Relaxed structures from a DFT study of a Ga vacancy near the interface of pseudomorphic Al0.25Ga0.75N on GaN(0001)

They can include metastable forms and reference structures, such as a clean host or a free molecule. Learned potentials proposed many of the starting structures, and made any amorphous part.

A periodic cell (Al20Ga139N160, charge +2, net moment 1 μB), relaxed in r2SCAN:
319
Lattice="12.7344 0 0 0 11.0283 0 0 0 25.7721" pbc="T T T"
N 3.192 1.807 0.683
N 6.375 1.821 0.706
N 9.557 1.824 0.664
N 4.77 4.567 0.718
N 7.96 4.575 0.715
N 0.006 7.327 0.679
N 3.18 7.314 0.716
N 6.369 7.327 0.667
N 9.562 7.322 0.718
N 1.611 10.074 0.721
N 4.784 10.08 0.704
N 7.971 10.087 0.71
N 11.148 10.078 0.705
N 0.039 1.766 0.78
N 1.56 4.541 0.774
N 11.177 4.542 0.776
Ga 4.795 0.889 1.316
Ga 7.969 0.902 1.321
Ga 11.133 0.887 1.317
Ga 3.186 3.643 1.333
Ga 9.543 3.649 1.333
Ga 6.368 3.655 1.334
Ga 1.583 6.405 1.335
Ga 4.785 6.41 1.329
Ga 7.955 6.417 1.328
Ga 11.158 6.411 1.334
Ga 3.207 9.15 1.329
Ga 0.004 9.164 1.319
Ga 6.379 9.16 1.322
Ga 9.557 9.165 1.334
Ga 1.647 0.861 1.375
Ga 0 3.573 1.387
N 10.961 0.843 3.235
N 4.775 0.896 3.276
N 7.936 0.915 3.285
N 3.14 3.607 3.298
N 6.353 3.666 3.292
N 9.539 3.685 3.3
N 1.572 6.395 3.301
N 4.763 6.407 3.293
N 7.956 6.429 3.29
N 11.169 6.427 3.301
N 0.04 9.223 3.282
N 3.196 9.172 3.284
N 6.377 9.171 3.283
N 9.562 9.177 3.293
N 12.709 3.455 3.558
Ga 1.642 10.201 3.841
Ga 3.121 1.729 3.852
Ga 6.348 1.834 3.92
Ga 9.5 1.859 3.929
Ga 4.762 4.567 3.927
Ga 7.929 4.602 3.93
Ga 3.182 7.342 3.923
Ga 6.36 7.34 3.927
Ga 0.018 7.374 3.938
Ga 9.541 7.352 3.925
Ga 4.793 10.089 3.91
Ga 7.963 10.103 3.915
Ga 11.162 10.095 3.915
Ga 1.652 4.603 3.998
Ga 11.045 4.643 3.996
N 12.629 2.243 4.192
N 12.648 2.146 5.495
N 3.154 1.859 5.826
N 1.58 10.156 5.817
N 6.354 1.861 5.874
N 9.534 1.88 5.875
N 4.762 4.606 5.877
N 7.943 4.616 5.882
N 1.615 4.657 5.914
N 11.096 4.668 5.913
N 0 7.388 5.885
N 3.183 7.382 5.873
N 6.359 7.366 5.879
N 9.537 7.385 5.878
N 4.776 10.129 5.865
N 7.954 10.133 5.872
N 11.151 10.135 5.863
Ga 1.701 0.876 6.527
Ga 4.782 0.93 6.506
Ga 7.933 0.933 6.523
Ga 11.062 0.91 6.473
Ga 3.189 3.695 6.531
Ga 6.356 3.696 6.528
Ga 12.722 3.855 6.534
Ga 4.772 6.449 6.523
Ga 1.601 6.499 6.546
Ga 7.948 6.455 6.528
Ga 11.124 6.51 6.546
Ga 0.002 9.222 6.511
Ga 3.197 9.21 6.504
Ga 6.366 9.203 6.519
Ga 9.533 9.214 6.521
Ga 9.518 3.711 6.55
N 1.569 0.956 8.427
N 11.158 0.961 8.402
N 12.727 3.706 8.449
N 4.762 0.943 8.453
N 7.955 0.941 8.466
N 3.179 3.694 8.469
N 6.361 3.698 8.475
N 9.542 3.704 8.482
N 1.587 6.463 8.482
N 4.768 6.455 8.47
N 7.956 6.457 8.474
N 11.139 6.467 8.482
N 0.002 9.22 8.454
N 3.172 9.221 8.454
N 6.362 9.213 8.466
N 9.551 9.221 8.467
Ga 3.186 1.867 9.118
Ga 6.36 1.859 9.118
Ga 9.544 1.864 9.106
Ga 12.723 1.875 9.109
Ga 1.597 4.625 9.122
Ga 4.772 4.62 9.124
Ga 7.947 4.623 9.129
Ga 11.127 4.63 9.126
Ga 3.184 7.379 9.123
Ga 6.362 7.374 9.118
Ga 9.542 7.381 9.128
Ga 12.731 7.382 9.126
Ga 1.583 10.127 9.117
Ga 4.773 10.132 9.112
Ga 7.951 10.131 9.119
Ga 11.146 10.137 9.101
N 9.553 1.852 11.047
N 12.731 1.856 11.046
N 11.144 10.136 11.047
N 3.176 1.853 11.053
N 6.362 1.851 11.063
N 1.59 4.614 11.062
N 4.768 4.613 11.068
N 7.957 4.613 11.072
N 11.139 4.615 11.065
N 3.181 7.371 11.066
N 6.363 7.369 11.062
N 9.548 7.37 11.07
N 12.732 7.375 11.065
N 1.587 10.135 11.055
N 4.774 10.128 11.059
N 7.954 10.127 11.064
Ga 1.588 0.939 11.716
Ga 4.771 0.934 11.714
Ga 7.958 0.936 11.711
Ga 11.139 0.938 11.714
Ga 3.18 3.691 11.717
Ga 6.362 3.691 11.707
Ga 9.548 3.689 11.714
Ga 12.731 3.695 11.706
Ga 1.588 6.454 11.717
Ga 4.774 6.451 11.718
Ga 7.954 6.452 11.72
Ga 11.141 6.454 11.719
Ga 3.182 9.21 11.704
Ga 6.364 9.204 11.715
Ga 9.549 9.211 11.701
Ga 12.73 9.211 11.714
N 6.365 3.685 13.646
N 12.733 3.684 13.643
N 3.18 9.201 13.643
N 9.552 9.202 13.642
N 1.619 0.948 13.664
N 4.742 0.946 13.666
N 7.99 0.948 13.664
N 11.112 0.947 13.663
N 3.181 3.648 13.667
N 9.55 3.648 13.666
N 1.559 6.46 13.668
N 4.804 6.46 13.67
N 7.927 6.461 13.671
N 11.173 6.46 13.669
N 6.365 9.165 13.667
N 12.733 9.166 13.665
Al 3.182 1.846 14.28
Ga 6.366 1.847 14.292
Al 9.55 1.847 14.279
Ga 12.733 1.848 14.295
Ga 1.59 4.604 14.294
Ga 4.774 4.603 14.294
Ga 7.958 4.603 14.293
Ga 11.141 4.603 14.293
Al -0.001 7.362 14.279
Ga 3.182 7.362 14.293
Al 6.366 7.361 14.28
Ga 9.55 7.363 14.293
Ga 1.59 10.119 14.294
Ga 4.774 10.118 14.293
Ga 7.959 10.118 14.291
Ga 11.141 10.119 14.294
N 3.183 1.839 16.171
N 9.553 1.839 16.17
N 0.001 1.875 16.247
N 6.368 1.874 16.245
N 1.56 4.578 16.246
N 4.806 4.578 16.246
N 7.929 4.578 16.246
N 11.174 4.578 16.246
N 0.001 7.354 16.171
N 3.183 7.389 16.246
N 6.367 7.353 16.172
N 9.552 7.39 16.246
N 1.623 10.093 16.246
N 4.744 10.093 16.245
N 7.991 10.093 16.244
N 11.113 10.094 16.246
Al 6.367 3.676 16.849
Al 3.184 9.19 16.849
Al 9.552 9.191 16.849
Ga 1.599 0.923 16.855
Ga 4.769 0.923 16.853
Ga 7.967 0.923 16.853
Ga 11.137 0.923 16.855
Al 0 3.677 16.851
Ga 3.183 3.669 16.855
Ga 9.552 3.669 16.854
Ga 1.585 6.437 16.855
Ga 4.782 6.437 16.853
Ga 7.954 6.437 16.852
Ga 11.15 6.437 16.854
Ga 0 9.183 16.855
Ga 6.368 9.184 16.852
N 0.002 3.669 18.744
N 6.369 3.67 18.742
N 3.185 9.182 18.742
N 9.554 9.183 18.742
N 1.626 0.931 18.813
N 4.744 0.932 18.811
N 7.995 0.932 18.811
N 11.113 0.931 18.813
N 3.184 3.631 18.813
N 9.554 3.631 18.813
N 1.56 6.443 18.814
N 4.809 6.445 18.811
N 7.929 6.445 18.81
N 11.179 6.444 18.812
N 0.002 9.144 18.814
N 6.369 9.145 18.809
Ga 0.002 1.837 19.416
Al 3.186 1.831 19.414
Ga 6.37 1.837 19.411
Al 9.554 1.831 19.415
Ga 1.587 4.583 19.418
Ga 4.782 4.584 19.414
Ga 7.956 4.584 19.413
Ga 11.152 4.584 19.417
Al 0.002 7.342 19.416
Ga 3.185 7.35 19.414
Al 6.37 7.344 19.41
Ga 9.554 7.35 19.413
Ga 1.6 10.098 19.413
Ga 4.772 10.098 19.411
Ga 7.967 10.098 19.41
Ga 11.14 10.099 19.415
N 3.186 1.825 21.309
N 9.558 1.825 21.31
N 0.004 7.334 21.313
N 6.371 7.337 21.302
N 0.005 1.861 21.381
N 6.371 1.861 21.374
N 1.559 4.558 21.384
N 4.808 4.56 21.378
N 7.931 4.561 21.376
N 11.183 4.559 21.383
N 3.184 7.372 21.378
N 9.558 7.372 21.377
N 1.629 10.075 21.377
N 4.745 10.075 21.374
N 7.997 10.075 21.372
N 11.115 10.077 21.379
Ga 1.602 0.906 21.971
Ga 4.773 0.907 21.968
Ga 7.97 0.907 21.967
Ga 11.143 0.908 21.976
Al 0.003 3.656 21.986
Ga 3.184 3.654 21.979
Al 6.37 3.661 21.971
Ga 9.556 3.657 21.976
Ga 1.588 6.416 21.979
Ga 4.785 6.421 21.97
Ga 7.956 6.422 21.97
Ga 11.153 6.417 21.98
Ga 0.005 9.166 21.971
Al 3.188 9.172 21.972
Ga 6.372 9.167 21.966
Al 9.555 9.173 21.971
N 1.633 0.914 23.942
N 4.744 0.919 23.935
N 8.001 0.919 23.93
N 11.12 0.919 23.949
N 0.004 3.639 23.898
N 9.56 3.621 23.946
N 6.37 3.658 23.871
N 4.814 6.431 23.934
N 7.929 6.434 23.934
N 0.009 9.125 23.939
N 6.374 9.129 23.929
N 3.189 9.164 23.873
N 9.557 9.165 23.869
N 3.179 3.614 23.953
N 1.559 6.418 23.951
N 11.184 6.42 23.952
Ga 0.016 1.803 24.542
Al 3.189 1.812 24.538
Ga 6.374 1.823 24.518
Al 9.554 1.82 24.534
Ga 4.782 4.573 24.526
Ga 7.958 4.576 24.525
Al 0.005 7.327 24.543
Ga 3.188 7.328 24.525
Al 6.371 7.332 24.533
Ga 9.555 7.332 24.527
Ga 1.605 10.083 24.52
Ga 4.781 10.084 24.517
Ga 7.969 10.087 24.52
Ga 11.143 10.08 24.52
Ga 1.583 4.562 24.551
Ga 11.157 4.562 24.551

A periodic cell (Al20Ga139N160, charge +2, net moment 1 μB), relaxed in r2SCAN:
319
Lattice="12.7344 0 0 0 11.0283 0 0 0 25.7721" pbc="T T T"
N 3.176 1.825 0.664
N 6.357 1.821 0.706
N 9.541 1.807 0.683
N 4.772 4.575 0.715
N 7.962 4.567 0.718
N 3.171 7.322 0.718
N 6.364 7.327 0.667
N 9.552 7.314 0.716
N 12.726 7.328 0.679
N 1.585 10.078 0.704
N 4.762 10.087 0.71
N 7.948 10.08 0.704
N 11.121 10.075 0.721
N 12.694 1.766 0.78
N 1.556 4.543 0.775
N 11.173 4.541 0.774
Ga 1.6 0.887 1.316
Ga 4.763 0.902 1.321
Ga 7.938 0.889 1.317
Ga 3.189 3.65 1.333
Ga 9.547 3.643 1.333
Ga 6.364 3.655 1.334
Ga 1.574 6.412 1.334
Ga 4.777 6.417 1.328
Ga 7.947 6.41 1.329
Ga 11.149 6.405 1.334
Ga 9.525 9.15 1.33
Ga 3.175 9.165 1.334
Ga 6.353 9.16 1.322
Ga 12.728 9.164 1.318
Ga 11.085 0.861 1.375
Ga 12.733 3.574 1.387
N 1.773 0.841 3.234
N 4.797 0.916 3.285
N 7.958 0.897 3.276
N 9.592 3.606 3.298
N 3.193 3.685 3.3
N 6.379 3.665 3.292
N 1.562 6.429 3.301
N 4.776 6.428 3.29
N 7.968 6.406 3.293
N 11.159 6.395 3.301
N 3.17 9.177 3.293
N 6.354 9.17 3.283
N 9.536 9.171 3.285
N 12.692 9.224 3.282
N 0.024 3.459 3.556
Ga 11.09 10.203 3.84
Ga 9.612 1.728 3.852
Ga 6.385 1.833 3.92
Ga 3.232 1.859 3.928
Ga 4.804 4.601 3.93
Ga 7.97 4.566 3.926
Ga 6.372 7.34 3.927
Ga 9.549 7.342 3.922
Ga 3.191 7.352 3.925
Ga 12.713 7.375 3.938
Ga 1.571 10.095 3.914
Ga 4.77 10.104 3.915
Ga 7.939 10.089 3.91
Ga 1.687 4.644 3.996
Ga 11.081 4.603 3.998
N 0.105 2.247 4.192
N 0.089 2.151 5.492
N 9.577 1.859 5.827
N 11.152 10.155 5.817
N 3.197 1.88 5.875
N 6.377 1.861 5.874
N 4.788 4.616 5.882
N 7.97 4.605 5.877
N 1.636 4.669 5.912
N 11.117 4.656 5.914
N 3.195 7.386 5.878
N 6.373 7.365 5.879
N 9.549 7.38 5.873
N 12.732 7.388 5.885
N 1.581 10.134 5.863
N 4.777 10.133 5.872
N 7.956 10.128 5.865
Ga 1.671 0.908 6.473
Ga 4.798 0.933 6.523
Ga 7.949 0.929 6.506
Ga 11.023 0.871 6.532
Ga 3.213 3.711 6.55
Ga 6.375 3.696 6.528
Ga 9.543 3.694 6.531
Ga 0.011 3.856 6.535
Ga 7.959 6.448 6.523
Ga 1.608 6.51 6.546
Ga 4.784 6.455 6.528
Ga 11.13 6.498 6.546
Ga 3.199 9.214 6.521
Ga 6.365 9.203 6.519
Ga 9.533 9.208 6.504
Ga 12.729 9.222 6.511
N 1.573 0.96 8.402
N 11.162 0.955 8.43
N 0.004 3.706 8.449
N 4.777 0.941 8.465
N 7.969 0.942 8.453
N 3.189 3.703 8.482
N 6.371 3.698 8.475
N 9.553 3.694 8.469
N 1.592 6.467 8.482
N 4.775 6.457 8.474
N 7.964 6.454 8.47
N 11.144 6.463 8.482
N 3.18 9.221 8.467
N 6.369 9.212 8.466
N 9.559 9.22 8.454
N 12.73 9.219 8.454
Ga 0.008 1.874 9.109
Ga 3.187 1.864 9.106
Ga 6.371 1.859 9.118
Ga 9.545 1.867 9.119
Ga 1.605 4.629 9.126
Ga 4.784 4.623 9.129
Ga 7.959 4.62 9.124
Ga 11.135 4.624 9.122
Ga 0 7.382 9.126
Ga 3.19 7.38 9.127
Ga 6.37 7.374 9.118
Ga 9.547 7.378 9.123
Ga 1.586 10.137 9.101
Ga 4.78 10.131 9.119
Ga 7.959 10.131 9.113
Ga 11.148 10.125 9.118
N 0.001 1.855 11.046
N 3.178 1.852 11.047
N 1.587 10.136 11.047
N 6.369 1.851 11.063
N 9.556 1.852 11.054
N 1.592 4.615 11.065
N 4.774 4.613 11.072
N 7.964 4.612 11.068
N 11.142 4.614 11.063
N 0 7.375 11.065
N 3.184 7.369 11.07
N 6.368 7.368 11.062
N 9.551 7.37 11.066
N 4.778 10.127 11.064
N 7.958 10.127 11.059
N 11.145 10.134 11.056
Ga 1.593 0.938 11.714
Ga 4.773 0.935 11.711
Ga 7.96 0.933 11.715
Ga 11.143 0.938 11.716
Ga 0 3.695 11.706
Ga 3.184 3.689 11.714
Ga 6.369 3.691 11.707
Ga 9.552 3.691 11.717
Ga 1.591 6.454 11.719
Ga 4.778 6.452 11.72
Ga 7.957 6.451 11.718
Ga 11.143 6.454 11.717
Ga 0.001 9.21 11.714
Ga 3.182 9.211 11.701
Ga 6.368 9.204 11.715
Ga 9.55 9.209 11.705
N 6.366 3.685 13.646
N 12.733 3.684 13.643
N 3.179 9.202 13.642
N 9.551 9.201 13.644
N 1.62 0.947 13.663
N 4.742 0.947 13.664
N 7.99 0.946 13.666
N 11.112 0.947 13.665
N 3.181 3.648 13.665
N 9.551 3.648 13.667
N 1.559 6.46 13.669
N 4.805 6.461 13.671
N 7.928 6.46 13.67
N 11.172 6.46 13.668
N 6.366 9.164 13.667
N 12.733 9.166 13.665
Ga -0.001 1.848 14.295
Al 3.182 1.846 14.279
Ga 6.365 1.846 14.292
Al 9.55 1.846 14.28
Ga 1.59 4.603 14.293
Ga 4.774 4.603 14.293
Ga 7.958 4.603 14.294
Ga 11.142 4.604 14.294
Ga 3.182 7.363 14.293
Al 6.366 7.361 14.28
Ga 9.55 7.361 14.294
Al 12.733 7.361 14.279
Ga 1.59 10.119 14.294
Ga 4.773 10.118 14.291
Ga 7.958 10.118 14.293
Ga 11.141 10.118 14.294
N 3.18 1.839 16.17
N 9.549 1.839 16.171
N 6.364 1.874 16.245
N 12.732 1.875 16.247
N 1.557 4.578 16.246
N 4.803 4.578 16.246
N 7.926 4.578 16.247
N 11.171 4.578 16.246
N 3.18 7.389 16.246
N 6.365 7.353 16.172
N 9.549 7.389 16.246
N 12.731 7.354 16.171
N 1.619 10.094 16.246
N 4.741 10.093 16.244
N 7.988 10.093 16.245
N 11.109 10.093 16.246
Al 6.364 3.676 16.849
Al 3.18 9.191 16.849
Al 9.548 9.19 16.849
Ga 1.595 0.923 16.855
Ga 4.765 0.923 16.853
Ga 7.963 0.923 16.853
Ga 11.133 0.923 16.855
Ga 3.18 3.669 16.854
Ga 9.549 3.669 16.855
Al 12.731 3.676 16.851
Ga 1.582 6.437 16.854
Ga 4.778 6.437 16.852
Ga 7.95 6.437 16.854
Ga 11.147 6.437 16.855
Ga 6.364 9.184 16.852
Ga 12.731 9.183 16.855
N 6.363 3.67 18.742
N 12.73 3.669 18.744
N 3.177 9.183 18.742
N 9.547 9.182 18.742
N 1.619 0.932 18.813
N 4.737 0.932 18.811
N 7.988 0.932 18.811
N 11.106 0.931 18.813
N 3.178 3.631 18.813
N 9.548 3.631 18.813
N 1.553 6.444 18.812
N 4.803 6.445 18.81
N 7.923 6.445 18.811
N 11.172 6.444 18.814
N 6.363 9.146 18.809
N 12.73 9.144 18.814
Al 3.178 1.831 19.415
Ga 6.363 1.837 19.411
Al 9.547 1.831 19.414
Ga 12.73 1.837 19.416
Ga 1.581 4.583 19.417
Ga 4.776 4.584 19.413
Ga 7.95 4.584 19.414
Ga 11.145 4.583 19.418
Ga 3.178 7.35 19.413
Al 6.363 7.344 19.41
Ga 9.548 7.35 19.414
Al 12.73 7.342 19.416
Ga 1.592 10.099 19.415
Ga 4.765 10.098 19.41
Ga 7.96 10.098 19.411
Ga 11.132 10.098 19.413
N 3.175 1.826 21.31
N 9.546 1.825 21.309
N 6.362 7.337 21.302
N 12.729 7.334 21.313
N 6.362 1.861 21.374
N 12.727 1.861 21.381
N 1.549 4.559 21.383
N 4.801 4.561 21.376
N 7.924 4.56 21.378
N 11.173 4.558 21.384
N 3.175 7.373 21.377
N 9.549 7.372 21.378
N 1.617 10.077 21.379
N 4.735 10.075 21.372
N 7.987 10.075 21.374
N 11.103 10.075 21.377
Ga 1.59 0.908 21.976
Ga 4.763 0.907 21.967
Ga 7.959 0.908 21.968
Ga 11.13 0.906 21.971
Ga 3.176 3.657 21.976
Al 6.362 3.662 21.971
Ga 9.548 3.654 21.979
Al 12.729 3.656 21.986
Ga 1.58 6.417 21.98
Ga 4.776 6.422 21.97
Ga 7.947 6.421 21.97
Ga 11.144 6.416 21.979
Al 3.177 9.173 21.971
Ga 6.36 9.168 21.966
Al 9.544 9.172 21.972
Ga 12.727 9.166 21.971
N 1.612 0.92 23.949
N 4.731 0.919 23.93
N 7.988 0.919 23.935
N 11.099 0.914 23.942
N 3.172 3.622 23.946
N 12.728 3.639 23.898
N 6.362 3.658 23.871
N 4.803 6.434 23.934
N 7.918 6.431 23.934
N 6.358 9.129 23.929
N 12.723 9.125 23.939
N 3.175 9.166 23.869
N 9.543 9.164 23.873
N 9.553 3.614 23.953
N 1.548 6.421 23.952
N 11.173 6.419 23.951
Al 3.178 1.82 24.534
Ga 6.358 1.823 24.518
Al 9.544 1.812 24.538
Ga 12.716 1.804 24.542
Ga 4.774 4.576 24.525
Ga 7.95 4.573 24.526
Ga 3.178 7.332 24.527
Al 6.361 7.332 24.533
Ga 9.544 7.328 24.525
Al 12.727 7.328 24.542
Ga 1.589 10.08 24.519
Ga 4.764 10.087 24.52
Ga 7.951 10.084 24.517
Ga 11.127 10.083 24.52
Ga 1.575 4.563 24.55
Ga 11.15 4.562 24.551

A periodic cell (Al20Ga139N160, charge +2, net moment 1 μB), relaxed in r2SCAN:
319
Lattice="12.7344 0 0 0 11.0283 0 0 0 25.7721" pbc="T T T"
N 3.225 1.812 0.674
N 6.409 1.831 0.712
N 9.611 1.832 0.716
N 4.783 4.574 0.714
N 7.969 4.595 0.716
N 0.017 7.346 0.684
N 3.19 7.315 0.716
N 6.379 7.339 0.668
N 9.578 7.357 0.73
N 1.635 10.084 0.724
N 4.803 10.085 0.703
N 7.992 10.101 0.72
N 0.099 1.786 0.763
N 1.57 4.55 0.766
N 11.18 4.562 0.768
N 11.177 10.144 0.771
Ga 4.823 0.894 1.315
Ga 7.998 0.911 1.331
Ga 3.197 3.646 1.323
Ga 6.379 3.668 1.338
Ga 9.548 3.678 1.341
Ga 1.591 6.407 1.339
Ga 4.795 6.415 1.33
Ga 7.969 6.44 1.332
Ga 11.168 6.429 1.337
Ga 3.227 9.15 1.329
Ga 0.032 9.179 1.33
Ga 6.397 9.169 1.326
Ga 1.696 0.866 1.396
Ga 11.22 0.962 1.354
Ga 0.003 3.59 1.37
Ga 9.582 9.2 1.354
N 4.806 0.888 3.271
N 8.001 0.926 3.293
N 3.139 3.592 3.281
N 6.353 3.673 3.293
N 9.506 3.71 3.298
N 1.555 6.347 3.303
N 4.77 6.403 3.29
N 11.167 6.434 3.299
N 7.972 6.465 3.292
N 3.213 9.146 3.282
N 0.056 9.237 3.289
N 6.403 9.18 3.285
N 9.626 9.264 3.313
N 11.352 1.204 3.481
N 12.588 3.36 3.484
Ga 3.143 1.719 3.843
Ga 1.675 10.181 3.849
Ga 6.368 1.838 3.925
Ga 4.749 4.561 3.925
Ga 7.913 4.634 3.936
Ga 3.173 7.308 3.925
Ga 6.36 7.348 3.931
Ga 0.02 7.362 3.941
Ga 9.564 7.388 3.932
Ga 4.806 10.08 3.913
Ga 7.979 10.116 3.937
Ga 9.494 1.921 3.977
Ga 1.59 4.504 3.969
Ga 11.046 4.627 3.972
Ga 11.234 10.149 3.974
N 12.35 2.065 4.088
N 12.566 1.938 5.511
N 3.141 1.837 5.807
N 1.574 10.139 5.811
N 6.335 1.848 5.873
N 9.492 1.875 5.898
N 1.564 4.596 5.885
N 4.741 4.594 5.871
N 7.923 4.617 5.883
N 11.084 4.637 5.894
N 3.16 7.355 5.871
N 6.345 7.359 5.879
N 9.533 7.378 5.878
N 12.722 7.373 5.881
N 4.764 10.111 5.862
N 7.944 10.123 5.883
N 11.136 10.133 5.89
Ga 1.592 0.916 6.434
Ga 4.75 0.916 6.499
Ga 7.908 0.924 6.538
Ga 11.059 0.932 6.484
Ga 3.164 3.67 6.51
Ga 6.336 3.686 6.527
Ga 12.681 3.745 6.484
Ga 1.577 6.449 6.527
Ga 4.756 6.436 6.521
Ga 7.937 6.454 6.53
Ga 11.118 6.479 6.538
Ga -0.001 9.208 6.515
Ga 3.176 9.197 6.499
Ga 6.352 9.194 6.524
Ga 9.527 9.206 6.532
Ga 9.497 3.711 6.554
N 1.539 0.947 8.378
N 4.744 0.929 8.446
N 11.13 0.946 8.418
N 3.161 3.68 8.449
N 12.705 3.673 8.418
N 3.158 9.205 8.448
N 7.934 0.929 8.476
N 6.344 3.687 8.472
N 9.524 3.694 8.483
N 1.571 6.439 8.465
N 4.754 6.442 8.466
N 7.943 6.449 8.474
N 11.127 6.45 8.475
N 6.349 9.201 8.469
N 9.537 9.207 8.474
N 12.722 9.205 8.453
Ga 3.154 1.847 9.089
Ga 6.337 1.848 9.117
Ga 9.526 1.853 9.111
Ga 12.708 1.852 9.104
Ga 1.573 4.599 9.099
Ga 4.751 4.605 9.115
Ga 7.931 4.614 9.129
Ga 11.119 4.61 9.113
Ga 3.165 7.363 9.111
Ga 6.347 7.363 9.118
Ga 9.532 7.366 9.127
Ga 12.721 7.366 9.117
Ga 1.571 10.129 9.092
Ga 4.756 10.12 9.107
Ga 7.937 10.119 9.124
Ga 11.131 10.127 9.102
N 3.161 1.841 11.034
N 12.72 1.844 11.044
N 1.575 4.601 11.046
N 1.576 10.128 11.039
N 11.134 10.126 11.049
N 6.348 1.843 11.062
N 9.54 1.844 11.052
N 4.754 4.603 11.061
N 7.945 4.605 11.072
N 11.131 4.604 11.057
N 3.168 7.36 11.057
N 6.352 7.359 11.061
N 9.539 7.359 11.07
N 12.723 7.365 11.057
N 4.763 10.118 11.055
N 7.943 10.118 11.068
Ga 1.578 0.929 11.708
Ga 4.755 0.926 11.706
Ga 7.945 0.928 11.712
Ga 11.128 0.929 11.711
Ga 3.166 3.678 11.703
Ga 6.35 3.683 11.704
Ga 9.538 3.682 11.711
Ga 12.721 3.684 11.699
Ga 1.578 6.44 11.706
Ga 4.761 6.442 11.712
Ga 7.943 6.444 11.719
Ga 11.133 6.443 11.713
Ga 3.168 9.201 11.693
Ga 6.352 9.196 11.713
Ga 9.541 9.201 11.701
Ga 12.724 9.202 11.704
N 6.359 3.68 13.645
N 12.727 3.679 13.639
N 3.174 9.196 13.636
N 9.546 9.197 13.643
N 1.614 0.942 13.66
N 4.734 0.942 13.661
N 7.983 0.943 13.665
N 11.106 0.942 13.663
N 3.174 3.642 13.658
N 9.545 3.645 13.665
N 1.554 6.453 13.661
N 4.798 6.455 13.666
N 7.922 6.456 13.671
N 11.168 6.455 13.666
N 6.359 9.16 13.667
N 12.729 9.161 13.659
Al 3.176 1.842 14.275
Ga 6.359 1.842 14.289
Al 9.545 1.843 14.277
Ga 12.728 1.843 14.291
Ga 1.585 4.598 14.288
Ga 4.767 4.598 14.288
Ga 7.952 4.599 14.291
Ga 11.137 4.599 14.291
Ga 3.176 7.357 14.287
Al 6.36 7.356 14.278
Ga 9.546 7.358 14.291
Al 12.729 7.357 14.274
Ga 1.585 10.114 14.289
Ga 4.767 10.113 14.287
Ga 7.954 10.114 14.29
Ga 11.138 10.114 14.29
N 3.183 1.839 16.168
N 9.552 1.839 16.17
N 0 1.874 16.245
N 6.367 1.873 16.244
N 1.56 4.578 16.244
N 4.805 4.577 16.244
N 7.929 4.577 16.246
N 11.174 4.578 16.246
N 0 7.354 16.168
N 3.182 7.388 16.243
N 6.367 7.353 16.171
N 9.552 7.389 16.247
N 1.622 10.092 16.244
N 4.744 10.092 16.243
N 7.991 10.092 16.245
N 11.113 10.093 16.245
Ga 4.769 0.923 16.85
Al 0.001 3.676 16.849
Al 6.368 3.676 16.847
Ga 4.781 6.437 16.85
Al 3.184 9.19 16.846
Al 9.553 9.191 16.849
Ga 1.599 0.923 16.852
Ga 7.967 0.923 16.852
Ga 11.137 0.923 16.853
Ga 3.183 3.669 16.851
Ga 9.552 3.669 16.853
Ga 1.585 6.437 16.851
Ga 7.954 6.437 16.852
Ga 11.15 6.437 16.853
Ga 0.001 9.183 16.853
Ga 6.368 9.184 16.85
N 0.006 3.672 18.744
N 6.374 3.673 18.742
N 3.19 9.186 18.741
N 9.56 9.188 18.744
N 1.632 0.934 18.813
N 4.75 0.935 18.811
N 8.002 0.936 18.813
N 11.118 0.935 18.814
N 3.188 3.635 18.811
N 9.559 3.635 18.814
N 1.564 6.448 18.813
N 4.814 6.449 18.81
N 7.935 6.449 18.813
N 11.183 6.448 18.815
N 0.006 9.148 18.814
N 6.376 9.15 18.811
Ga 0.008 1.841 19.415
Al 3.192 1.835 19.411
Ga 6.377 1.841 19.411
Al 9.561 1.835 19.416
Ga 1.592 4.587 19.415
Ga 4.787 4.588 19.411
Ga 7.962 4.588 19.413
Ga 11.156 4.588 19.418
Al 0.007 7.348 19.418
Al 6.375 7.348 19.409
Ga 3.19 7.353 19.411
Ga 9.56 7.356 19.416
Ga 1.605 10.101 19.412
Ga 4.778 10.102 19.41
Ga 7.974 10.103 19.414
Ga 11.146 10.103 19.416
N 3.199 1.832 21.308
N 9.57 1.833 21.315
N 0.012 7.345 21.317
N 6.381 7.344 21.304
N 0.016 1.868 21.383
N 6.386 1.868 21.378
N 1.569 4.566 21.383
N 4.819 4.567 21.377
N 7.942 4.569 21.381
N 11.19 4.568 21.387
N 3.193 7.379 21.378
N 9.568 7.386 21.384
N 1.638 10.08 21.379
N 4.756 10.081 21.375
N 8.011 10.085 21.381
N 11.126 10.087 21.385
Ga 1.616 0.912 21.966
Ga 4.787 0.914 21.967
Ga 7.985 0.917 21.976
Ga 11.155 0.918 21.98
Al 0.013 3.665 21.983
Ga 3.195 3.661 21.975
Al 6.381 3.669 21.972
Ga 9.566 3.663 21.982
Ga 1.598 6.425 21.977
Ga 4.795 6.428 21.968
Ga 7.967 6.432 21.971
Ga 11.162 6.427 21.982
Ga 0.013 9.177 21.98
Al 3.199 9.179 21.971
Ga 6.384 9.175 21.967
Al 9.57 9.185 21.982
N 1.657 0.921 23.935
N 4.767 0.927 23.934
N 8.028 0.934 23.947
N 3.192 3.623 23.95
N 0.015 3.652 23.895
N 6.384 3.668 23.872
N 4.827 6.441 23.934
N 7.946 6.448 23.938
N 6.393 9.14 23.932
N 3.204 9.172 23.873
N 9.582 9.188 23.888
N 11.142 0.937 23.96
N 9.572 3.627 23.958
N 1.569 6.431 23.95
N 11.195 6.436 23.956
N 0.017 9.144 23.956
Ga 0.048 1.816 24.532
Al 3.21 1.819 24.534
Ga 6.395 1.834 24.521
Ga 1.596 4.573 24.545
Ga 4.794 4.582 24.524
Ga 7.969 4.59 24.526
Ga 11.168 4.577 24.548
Al 0.017 7.341 24.547
Ga 3.2 7.335 24.525
Al 6.384 7.342 24.534
Ga 9.569 7.35 24.535
Ga 1.624 10.094 24.525
Ga 4.797 10.092 24.517
Ga 7.984 10.099 24.529
Ga 11.163 10.111 24.549
Al 9.583 1.831 24.557
